Calculations on FeGe2 (space group I4/mcm) (double counting: fixed, bands: r2scan, kelvin: 600) with r2SCAN+DMFT at 600 K with a fixed double counting yield a resistivity change with the assumed scattering rate scaled by 0.1 of 39 % and an electronic thermal conductivity κe in the paramagnetic state at 600 K from DMFT of 19.4 W/(m K). With r2SCAN, we obtain for W5Cu2Al13 (space group I4/m) a net magnetic moment μ of 0.00 Bohr magnetons per atom. Calculations on orthorhombic SnPt₂Zn₂O₈ (space group Cmc2₁) with r2SCAN yield a volume per atom of 11.6 Å³/atom. Calculations on Sr2AuO3 (space group C2/m) with r2SCAN with independent particles and HSE06's gap, at 589 nm yield a birefringence at 589 nm (if below the direct band gap) of 4.028 and a n at 589 nm (for ħω < direct Eg) of 3.99.